{"compound": "LiNi9Pd2", "space_group": "P-3m1, No. 164", "method": "DFT-r2SCAN", "remark": "without LO-TO splitting", "highest zone-center phonon frequency [cm-1]": 451}
{"compound": "TaW", "space_group": "Cmmm, No. 65", "method": "DFT-r2SCAN", "electron-phonon coupling constant λ": 0.448, "electrons' mean free path at 300 K [nm]": 9.995}
{"compound": "Gd3AlC", "space_group": "Pm-3m", "method": "DFT-r2SCAN", "lowest optical phonon at the zone centre (negative if imaginary) [cm⁻¹]": 65.29}
{"compound": "AlGa2NP2", "space_group": "I-4m2, No. 119", "method": "PET-OMAD-S (machine-learned potential)", "bulk modulus [GPa]": 103}
{"compound": "Hf3Ir6Mg2Mn", "space_group": "Immm, No. 71", "method": "DFT (LDA)", "density of states within about 0.4 eV of the Fermi level [states/eV per atom]": 0.355, "spin polarisation near the Fermi level [%]": -6.45, "largest spin moment on one atom [μB]": 3.715}
{"compound": "I6In2LaNa", "space_group": "R3, No. 146", "method": "LAK", "remark": "doubtful: it includes the strain energy of another functional's geometry", "formation energy [eV/atom]": -1.41}
{"compound": "AuCu2In2", "space_group": "P3m1, No. 156", "system": "on the lattice of Ni2AuIn2", "method": "SG4", "calculated band gap [eV]": 0.00}
{"compound": "antifluorite Be2Si", "method": "HISS", "density of states within about 0.2 eV of the Fermi level [states/eV per atom]": 0.082}
{"compound": "AlBe2CuTe4", "space_group": "I-42m, No. 121", "system": "at 3 GPa", "method": "HISS", "calculated smallest direct gap [eV]": 2.649}
{"compound": "AuCu5In2", "space_group": "I4/mmm, No. 139", "method": "DFT-r2SCAN", "density of states within about 0.2 eV of the Fermi level [states/eV per atom]": 0.268}
{"compound": "monoclinic NiP2", "space_group": "C2/c, No. 15", "method": "DFT-PBEsol", "bulk modulus [GPa]": 121}
{"compound": "In2NSc2", "space_group": "R-3m, No. 166", "method": "DFT-r2SCAN", "lattice constant a [Å]": 3.292, "lattice constant c [Å]": 30.35, "density [g/cm³]": 5.832, "mean distance to the nearest neighbour [Å]": 2.467}
{"compound": "Se6Sn2Ti", "space_group": "C2/m, No. 12", "method": "rVV10", "formation energy [eV/atom]": -0.51}
{"compound": "BiLaO6Sr2", "space_group": "R-3, No. 148", "method": "DFT-HSE06", "density [g/cm³]": 6.418, "mean distance to the nearest neighbour [Å]": 2.206, "lattice constant a [Å]": 6.145, "lattice constant c [Å]": 14.70, "mean distance from the Sr site to its 6 nearest neighbours [Å]": 2.630}
{"compound": "CsCl-type CoHf", "method": "TPSS", "density of states within about 0.4 eV of the Fermi level [states/eV per atom]": 0.670, "spin polarisation near the Fermi level [%]": 35.08, "largest spin moment on one atom [μB]": 1.126}
{"compound": "K2Sb2Th", "space_group": "P-3m1, No. 164", "method": "HISS+SOC", "remark": "without LO-TO splitting", "highest zone-center phonon frequency [cm-1]": 148}
{"compound": "ordered CdBeS1.5Se0.5", "space_group": "R3m, No. 160", "system": "-0.5% uniaxial strain along [1-100]", "method": "MACE-MPA-0 (machine-learned potential)", "volume [Å³/atom]": 20.8}
{"compound": "BaAl2Ge2O8", "space_group": "P-3", "method": "DFT-HSE06", "remark": "doubtful", "hole mass (harmonic mean over directions) [m_e]": 6.518}
{"compound": "CdNZr2", "space_group": "Cmcm, No. 63", "method": "DFT-PBEsol", "volume [Å³/atom]": 16.5}
{"compound": "AgAuBi4", "space_group": "P4/mmm, No. 123", "method": "DFT-PBEsol", "lowest optical phonon at the zone centre (negative if imaginary) [cm⁻¹]": 49.40}
{"compound": "Ga2Pt2Zn", "space_group": "P-3m1, No. 164", "method": "PET-OMat-S (machine-learned potential)", "elastic constant C44 [GPa]": 47.18, "Poisson's ratio (Hill average)": 0.345, "longitudinal speed of sound in a polycrystal [km/s]": 4.017, "transverse speed of sound in a polycrystal [km/s]": 1.955, "elastic Debye temperature [K]": 255.6}
{"compound": "K2SeSnTe", "space_group": "P2_1/m, No. 11", "method": "DFT-PBEsol", "transverse speed of sound in a polycrystal [km/s]": 1.418, "elastic Debye temperature [K]": 140.0}
{"compound": "ordered NaVBr2.5Cl0.5", "space_group": "Amm2, No. 38", "method": "r²SCAN+rVV10", "remark": "not the ground state; doubtful", "hole mass (harmonic mean over directions) [m_e]": 2.510}
{"compound": "ordered YInSe2.5S0.5", "space_group": "Cm, No. 8", "method": "rVV10", "formation energy [eV/atom]": -1.19}
{"compound": "ordered SnPtS3Te0.5Se0.5", "space_group": "Cm, No. 8", "method": "PET-OMat-S+D3(BJ) (machine-learned potential)", "remark": "doubtful: it relaxed to a cell whose proportions differ from the given one's by over 8%", "bulk modulus [GPa]": 48}
{"compound": "NiPtW", "space_group": "I4mm, No. 107", "method": "MACE-MPA-0 (machine-learned potential)", "bulk modulus [GPa]": 243}
{"compound": "CsNbO4Rb2", "space_group": "I-42m, No. 121", "method": "DFT-HSE06", "remark": "doubtful", "hole mass (harmonic mean over directions) [m_e]": 3.067}
{"compound": "GeMg3Se4", "space_group": "I-42m, No. 121", "method": "DFT-PBEsol", "formation energy [eV/atom]": -0.87}
{"compound": "Ga2N7Sc2Y3", "space_group": "R-3m, No. 166", "method": "EV93", "mean electron effective mass [m_e]": 0.36}
{"compound": "ordered Sn0.125Ge0.125Si0.75", "space_group": "R3, No. 146", "method": "OFR2", "remark": "doubtful: it includes the strain energy of another functional's geometry", "formation energy [eV/atom]": 0.19}
{"compound": "CsH2KPt", "space_group": "R3m, No. 160", "method": "SevenNet-l3i5 (machine-learned potential)", "shear modulus (Hill average) [GPa]": 4.77, "Young's modulus (Hill average) [GPa]": 12.84, "elastic constant C11 [GPa]": 16.81, "elastic constant C12 [GPa]": 9.05, "elastic constant C13 [GPa]": 11.34, "elastic constant C33 [GPa]": 38.71}
{"compound": "CsRbLi2Te2", "space_group": "P4mm", "method": "vdW-DF-cx", "volume [Å³/atom]": 33.5}